ZnCu3O4 (space group Pm-3n) was studied in BEEF-vdW, where its density of electronic states g(E) within roughly 0.4 eV on either side of the Fermi level equals 0.401 states/eV per atom. Sn$_{4}$Rh$_{4}$La$_{3}$ (space group #71) (on the lattice of La3Rh4Ge4) was studied in DFT-r2SCAN, where its density of electronic states g(E) within roughly 0.4 eV on either side of the Fermi level equals 0.534 states/eV per atom. Sn$_{2}$CuNi$_{8}$Pd (space group #156) was studied in vdW-DF-cx, where its density of electronic states g(E) within roughly 0.4 eV on either side of the Fermi level equals 1.260 states/eV per atom. Mo2ReSnS8 (space group Pmm2) (Pmm2 order with 57% unlike pairs) was studied in rVV10, where its density of electronic states g(E) within roughly 0.4 eV on either side of the Fermi level equals 0.386 states/eV per atom. Within DFT-PBEsol, SnCuFe (space group #63) is found to have a density of electronic states g(E) within roughly 0.4 eV on either side of the Fermi level of 0.627 states/eV per atom and a maximum atom-resolved spin moment of 2.201 Bohr magnetons. Within rev-vdW-DF2, Pd$_{5}$MnAs (space group #123) (spins 120° spiral) is found to have a density of electronic states g(E) within roughly 0.4 eV on either side of the Fermi level of 0.439 states/eV per atom and a maximum atom-resolved spin moment of 3.972 Bohr magnetons. Within r2SCAN+rVV10, Re$_{3}$VTe$_{8}$ (space group #166) (on the lattice of VMn3Te8) is found to have a density of electronic states g(E) within roughly 0.4 eV on either side of the Fermi level of 0.767 states/eV per atom, a spin polarisation near the Fermi level of 32.86 % and a maximum atom-resolved spin moment of 1.605 Bohr magnetons. Al$_{5}$CdIr$_{6}$ (space group #65) was studied in MS-B86bl, where its density of electronic states g(E) within roughly 0.4 eV on either side of the Fermi level equals 0.156 states/eV per atom. Zr4Fe7Ge6 (space group Im-3m) (+1.5% biaxial strain in the (001) plane) was studied in DFT-PBEsol (remark: doubtful), where its density of electronic states g(E) within roughly 0.4 eV on either side of the Fermi level equals 0.784 states/eV per atom, its spin polarisation near the Fermi level equals -32.41 %, its maximum atom-resolved spin moment equals 1.161 Bohr magnetons, its strain energy equals 6.165 meV per atom and its mean in-plane normal stress in the tension-positive convention equals 4.719 GPa. Within DFT-PBEsol, Cu$_{4}$Ni (space group #84) (at 8 GPa) is found to have a density of electronic states g(E) within roughly 0.4 eV on either side of the Fermi level of 0.473 states/eV per atom. Within DFT-PBEsol, Au$_{4}$PtCr$_{3}$ (space group #10) (+1.2% uniaxial strain along [100]) is found to have a density of electronic states g(E) within roughly 0.4 eV on either side of the Fermi level of 0.676 states/eV per atom, a maximum atom-resolved spin moment of 3.373 Bohr magnetons, a strain energy of 0.811 meV per atom and a uniaxial stress (tension positive) of 1.729 GPa. Within DFT-PBEsol, WHf$_{3}$O$_{8}$ (space group #115) is found to have a density of electronic states g(E) within roughly 0.4 eV on either side of the Fermi level of 0.313 states/eV per atom.